At the PET-MAD-S 1.6 (machine-learned potential) level, a neutral Cu vacancy in AgCuAl (P3m1) (27-atom cell, from the pure elements) shows a formation enthalpy of 0.73 eV. At the GGA-PBEsol level, FeB-type titanium monosilicide(001) surface (t_film = 7.5 Å) shows a density of electronic states g(E) within roughly 0.2 eV on either side of the Fermi level of 1.056 states/eV per atom. At the GGA-PBE level, D022-TiGa3(100) surface (I4/mmm) (t_film = 5.6 Å) shows a workfunction of 4.09 eV. According to GGA-PBE, a neutral Ga vacancy (site 1 of 2) in LaBiGa2O6 (R3) (30-atom cell, from the pure elements) has a formation enthalpy of 6.41 eV. At the GGA-PBE level, a neutral S vacancy in RbLaS2 (R-3m) (under -2% of biaxial strain in the (0001) plane, 28-atom cell) (remark: doubtful: the moment doesn't fit the electron count, so bands are partly filled on this k-mesh) shows a net spin magnetic moment per cell of 0.748 Bohr magnetons and a maximum local spin moment of 0.042 Bohr magnetons. At the GGA-PBE level, Ti2Sb(001) surface (I4/mmm) (t_film = 14.8 Å) shows a mean nearest-neighbour (NN) spacing of 2.781 Å, a film thickness measured between the outermost atomic centers of 11.82 Å and a minimum nearest-neighbour distance of 2.773 Å. According to SevenNet-0 (machine-learned potential), neutral V(Ti) in alpha-titanium (P6_3/mmc) (referenced to the elemental phases, 36 atoms per supercell, biaxial ε∥ = +2.4% in (0001)) has a formation enthalpy of 1.57 eV. Experiment gives Ti (P63/mmc) a vacancy formation energy of 1.27 eV. According to r2SCAN meta-GGA, a 2D sheet of Pt3Se4Te2 (P3m1) (layer count 2) has a density of electronic states g(E) within roughly 0.2 eV on either side of the Fermi level of 0.257 states/eV per atom. At the PBE+D3(BJ) level, ordered NaBr0.5Cl0.5(110) surface (P4/mmm) (t_film = 5.8 Å) shows a calculated energy gap of 4.73 eV. According to GGA-PBE, CuAl5S8 thiospinel has a calculated largest Eg near the Fermi energy of 1.413 eV and a calculated energy gap between occupied and unoccupied states of 1.413 eV. According to GGA-PBEsol, a slab model of the (001) surface of HfTa2Si6 (~13 Å thick ({0001} of the parent hexagonal lattice), outermost Si replaced by Pt) has a workfunction of 4.93 eV. According to PBE+D3(BJ), SiCO4(110) surface (C222_1) (t_film = 13.3 Å) has a valence band maximum below the vacuum level of 8.14 eV. At the GGA-PBE level, TaCo2Ag (Fm-3m) shows a mean carrier speed at the Fermi energy of 3.318 10⁵ m/s. According to DFT-LDA, neutral V(Ta) in HfTa2C3 (Immm) (supercell of 30 atoms) has a mean outward displacement of first-shell atoms from the defect site of 0.085 Å and a maximum atomic displacement in the host lattice of 0.116 Å. According to rSCAN, Ti2ReB2 (P4/mbm) has a density of electronic states g(E) within roughly 0.4 eV on either side of the Fermi level of 0.273 states/eV per atom. At the GGA-PBEsol level, the (110) surface of La3PTe2 (I4/mmm) (9.5 Å film) shows a workfunction of 3.01 eV. At the GGA-PBEsol level, Ir3Pt(010) surface (Pmmn) (t_film = 5.8 Å) shows a mean nearest-neighbour (NN) spacing of 2.656 Å, a film thickness measured between the outermost atomic centers of 3.787 Å and a minimum nearest-neighbour distance of 2.630 Å. At the GGA-PBE level, the (100) surface of Si2CGe (Pmn21) (9.7 Å film) shows an EA of 4.63 eV. According to PBE+rVV10L, the (111) surface of Nb3Sn (Pm-3m) (9.6 Å film) (remark: doubtful: it includes the strain energy of another functional's geometry) has a γ_surf of 1.86 J m-2. According to r2SCAN meta-GGA, a 2D sheet of ordered W0.5Mo0.5Se1.5Te0.5 (C2/m) (1-layer slab) (remark: doubtful) has a valence band maximum below the vacuum level of 5.50 eV. At the DFT-LDA level, a neutral Ga vacancy in AgGa2 (P4/mmm) (24-atom cell, Ga-rich) (remark: doubtful: it includes the strain energy of another functional's geometry) shows a formation enthalpy of 1.09 eV. According to GGA-PBE, Pd2AgSn2(11-20) surface (P3m1) (t_film = 6.7 Å) has a workfunction of 4.39 eV. At the GGA-PBE level, a neutral Br-on-I antisite in a sheet of Y2C2IBr (24-atom cell) shows a density of electronic states g(E) within roughly 0.4 eV on either side of the Fermi level of 0.271 states/eV per atom. At the rev-vdW-DF2 level, Nb(Ta) in ZrTaTe4 (P-3m1) (site fraction 1/4) shows a substitution energy of -0.36 eV.